GaAlSb2 in Cm / PBE / shortest distance from Al to its first shell of neighbours: 2.808 Å
Pb6HgZnSe8 in P2/m, #10 / PBE / volume: 29.5 Å³/atom
BAlSb2 in P-4m2, #115, +2.4% strain applied along the [110] axis / PBE / volume: 24.3 Å³/atom
WMoTe4, isolated sheet / revPBE / hole mass (harmonic mean over directions): 0.552 m_e
GaAlN2 in P3m1, #156 / PBEsol / shear modulus (Hill average): 112.1 GPa / Young's modulus (Hill average): 282.6 GPa / elastic constant C11: 362.0 GPa / elastic constant C12: 133.4 GPa / elastic constant C13: 99.18 GPa
Sn2GeSi4 in R3m, +1% biaxial strain in the (0001) plane / GFN1-xTB (tight binding) / energy relative to the unstrained cell: 1.866 meV/atom / mean in-plane stress, positive in tension: 1.188 GPa
PdNi7Ge7Si in Pm / PBE / lattice constant a: 5.380 Å / lattice constant b: 3.510 Å / lattice constant c: 11.79 Å / density: 7.856 g/cm³ / mean distance to the nearest neighbour: 2.364 Å / β of the conventional cell: 90.08 °
PdNiSi in P3m1, #156 / MACE-MPA-0 (machine-learned potential) / formation energy: -0.47 eV/atom
Cu2NiSn in Pm, #6, +4.5% shear, axes [001] and [010] / PBE / density of states within about 0.2 eV of the Fermi level: 0.428 states/eV per atom
K2NiF4-type La2NiO4, at p = 2 GPa / LDA+U / density of states within about 0.2 eV of the Fermi level: 0.522 states/eV per atom / spin polarisation near the Fermi level: -61.03 % / largest spin moment on one atom: 0.888 μB [lab value: La2NiO4 (phase not stated) at ambient pressure: ordered moment = 1.68 μB (for Ni, neutron diffraction)]
elpasolite Rb2KFeF6 / PBE / density: 3.422 g/cm³ / mean distance to the nearest neighbour: 2.273 Å / lattice constant a: 9.034 Å / mean distance from the Fe site to its 6 nearest neighbours: 1.967 Å [lab value: a = 8.869 Å (elpasolite)]
TiMoSe4 in P-3m1 / rev-vdW-DF2 / formation energy: -0.79 eV/atom